Calculated properties

DFT (LDA) run on polar orthorhombic ZrO2 (space group 29) with cation-site Sr at 3.12% and compensating O vacancies on 1.56% of the O sublattice, (001) film, -1% biaxial strain, Zr31SrO63 SQS cell, single domain, axis 1 = long axis, axis 3 ∥ P (fluorite reference) (remark: not checked against measurements) finished: piezoelectric coefficient e33 = -1.53 C/m2, piezoelectric coefficient e31 = -0.68 C/m2, piezoelectric coefficient e32 = -1.88 C/m2, piezoelectric coefficient e15 = -0.06 C/m2, piezoelectric coefficient e24 = 0.77 C/m2
DFT (LDA) run on wz-Al0.67Sc0.33N with a cation-site B concentration of 16.7%, zero stress, one Al24Sc16B8N48 special quasirandom structure (SQS), single-domain (remark: not checked against measurements) finished: piezoelectric coefficient e33 = 2.87 C/m2, piezoelectric coefficient e31 = -0.74 C/m2, piezoelectric coefficient e15 = -0.21 C/m2, e31,f = -2.79 C/m2